We ran rev-vdW-DF2 on the reaction HI* → H* + I* on Ru(0001) precovered with 1.9 (Cp) per nm² (1.59 nm² cell) (remark: this method missed its lab check on clean surfaces' barriers; the clean surface's value is doubtful; the clean surface's cell may differ in width) and found that its TS energy shift, covered minus clean surface, gas-referenced is 0.27 eV.
When the reaction Ir(Me-amd)(CO)2* → Ir(CH3NC(CH3)NCH2)(CO)2* + H* on Ir(111) precovered with 6.2 CN per nm² (1.61 nm² cell, Me-amd: N,N'-dimethylacetamidinate) is calculated with harmonic transition-state theory on RPBE//rev-vdW-DF2 (remark: the layer rearranges into a higher form than its reference, and a lower one may exist; the search may have missed a lower arrangement of the layer), the lg(k_fwd/s⁻¹) at 200 °C is -17.8, the lg(k_fwd/s⁻¹) at 300 °C is -12.8, the lg(k_fwd/s⁻¹) at 400 °C is -9.2 and the log10(s_r) at 300 °C, with s_r the reactive sticking coefficient without blocking by the layer is -7.5.
We ran DD-PBE0 on amorphous InGaZnO4 (quenching rate = 3 K/ps) with one O atom replaced by Cl (O position, pre-defect bond distances (Å): 1.85 (Ga), 1.96 (Zn), 2.16 (In), 2.38 (In)) (remark: a learned potential made the glass; not checked against measurements; one site in one model) and found that its Fermi level, counted upwards from the conduction band minimum, at which the ion takes two electrons and parts into a neutral O vacancy and a distant ion (charge +1) is -0.06 eV.
We ran optB88-vdW//rev-vdW-DF2 on the reaction Sc(Me-amd)Cp2* → Sc(cyclo[CCHCHCHCH])(Me-amd)(Cp)* + H* on Al/Sc-terminated Al3Sc(111) precovered with 2.5 CH3CH(CH2)CH3 per nm² (2.03 nm² cell, Me-amd: N,N'-dimethylacetamidinate) (remark: the same calculation in rev-vdW-DF2 missed its lab check on clean surfaces' barriers) and found that its forward activation barrier from the adsorbed reactant is 1.37 eV.
We ran ωB97X-D3(BJ) on the TS of the protolysis Ga(CH3)(OH)2(g) + H2O(g) → Ga(OH)3(g) + CH4(g) (S = 0 pathway) and found that its breaking Ga–C bond length is 2.17 Å, its bond order (Mayer) of the Ga–C bond undergoing cleavage is 0.59, its breaking H–O bond length is 1.26 Å, its bond order (Mayer) of the H–O bond undergoing cleavage is 0.41, its interatomic distance R(Ga-O) of the incipient bond is 1.95 Å and its forming-bond Ga-O Mayer BO is 0.64.
When the reaction Ga* + F* + HI(g) → GaI* + HF(g) at the added Ga atom (originally bonded to 6 F) on GaF3(01-12) with an extra GaF3 formula unit (simulation cell with a 2.01 nm² cross-section parallel to the surface) is calculated with r²SCAN+rVV10 (remark: not checked against measurements), the ΔE of ligand uptake is -0.48 eV.
When an O atom (bonded to 3 Ga; 2.86 Å from the defect) at an O vacancy holding one H (charge +1; as H on metal; the missing O was bonded to 1 Ga and 3 Zn; nearest metals Ga at 1.9 Å, Zn at 2.1 Å, Zn at 2.7 Å, Ga at 2.8 Å and Zn at 3.1 Å) in a-Ga-Zn-O (cation ratio Ga:Zn = 1:1) is calculated with HSE06 on r²SCAN geometries (remark: such values missed their lab check; a learned potential made the glass), the ¹⁷O NMR quadrupolar coupling parameter C_Q is 6.23 MHz.
We ran PBEsol ΔSCF on r²SCAN+rVV10 geometries on a C atom (bonded to 3 H and C; 2.4 Å above the adsorbate-free surface's top heavy atom; one of 2 alike) of intact adsorbed AlEt3 on bare AlN (10-10) substrate (at a coverage of 1.08/nm²) (remark: its lab check passed, but had no case like this; partly dissociated, with a bond stretched by over 18%; at best metastable, as a reacted form is lower) and found that its C 1s binding energy (referenced to the vacuum level of the adsorbate-free surface, calibrated to one measured line) is 289.82 eV.
We ran PBE0-D3(BJ) on r²SCAN+rVV10 geometries on the reaction Ge-S + NH3 → Ge-NH2 + H-S of one molecule with one Ge-S bond in GeS2 (amorphous) (for one representative 2.21 Å Ge–S bond, attacked Ge coordinated by 4 S, leaving S by 2 Ge, Ge–S–Ge angle 99°) (remark: the same calculation in r2SCAN+rVV10 missed its lab check on reaction energies; a learned potential made the glass) and found that its product-state energy with the free molecule plus empty glass as the zero of energy (negative = more stable) is 0.48 eV.
We ran DFT (r2SCAN) on an In atom (with a share of the trapped electrons; neighbours O at 2.09, 2.14, 2.16 and 2.54 Å; nearest metal Zn at 2.52 Å; 1.72 Å from the defect) at an O vacancy (charge 0; the missing O was bonded to 3 In and 1 Zn; nearest metals In at 1.7 Å, Zn at 1.9 Å, In at 2.5 Å, In at 2.6 Å and In at 3.2 Å) in amorphous indium gallium zinc oxide with an atomic ratio of In:Ga:Zn = 2:1:3 (remark: a learned potential made the glass; includes a lasting rearrangement of the glass) and found that its additional s electron count in the atom's sphere compared with its defect-free value is 0.15.
We ran DFT (r2SCAN) on As at the Σ19 (116)[1-10] symmetric tilt grain boundary in bcc Mo (substituting for Mo 0.9 Å from the boundary plane, one solute atom per 0.61 nm²) (remark: this method missed its lab check) and found that its dopant or impurity segregation energy, bulk Mo substitutional site as zero (negative if trapped) is -1.70 eV.
When Y-substituted polar orthorhombic HfO2 with Y on 6.25% of cation sites and 1.56% of the O sites vacant to compensate it (ε = -3% (biaxial), (001) film, Hf30Y2O63 SQS supercell, uniform P reversal along the tetragonal-mediated path) is calculated with r²SCAN+rVV10, the volume per cation site (TS) is 32.05 Å^3 and the calculated E_gap (at the transition state) is 4.16 eV.
When N on O's site next to Ti on Hf's site in HfSiO4 (I41/amd) (charge 0, spin 1/2, about Cs symmetry, nucleus: N with 1 Si at 1.73 Å, 1 Ti at 2.06 Å and 1 Hf at 2.31 Å, part of the defect and with the most spin) is calculated with PBEsol on HSE06 geometries, the ¹⁴N Fermi contact hyperfine constant is 18.9 MHz, the ¹⁴N dipolar HFCC A_dip (A∥ = A_iso + 2A_dip) is 34.6 MHz, the ¹⁴N quadrupole coupling constant e²qQ/h is 5.21 MHz and the Voronoi spin population of the atom is 0.783 electrons.
When Mg(Hf) in orthorhombic hafnium dioxide (Pca2_1) (spin-polarized, total moment 1 μB at charge state -1 and 0 μB at charge state -2) is calculated with DFT (r2SCAN) (remark: one charge is never the lowest (negative U)), the mass-weighted lattice relaxation ΔQ between the -1 and -2 charge states is 2.65 amu^½ Å and the maximum displacement of any atom between the q = -1 and q = -2 geometries is 0.13 Å.
We ran DD-r²SCAN on Mg(Al)-Si(Al) in theta-aluminium oxide (lowest-energy structure taken separately for each charge) (remark: the pair may not be bound; not checked against measurements) and found that its minimum eigenvalue of the elastic dipole tensor P(q = -2), electron chemical potential at the VBM (positive for a defect that expands the host) is 3.9 eV, its intermediate principal value of the force dipole tensor (elastic dipole, positive for dilation of the crystal) in the -2 charge state, E_F at the valence band top is 12.7 eV and its largest eigenvalue of the defect force-dipole tensor at charge -2, with the Fermi level at the valence band edge (positive when the defect expands the lattice) is 21.8 eV.
We ran DFT-PBEsol on the band of the S-H stretch of weakly hydrogen-bonded SH bonded to Ge (one mode per cell) at the reacting site after the step S-H* + SiMe3(NMe2) → S-SiMe3* + HNMe2 on Ge(100)-(2×1), with one SH and one H on each dimer, and every SH on the same side of the row (1.3 nm² cell) (remark: not checked against measurements; the product may have lower forms; rough, from few k-points) and found that its per-cell infrared absorption intensity summed over x and y in the surface plane is 950 km/mol.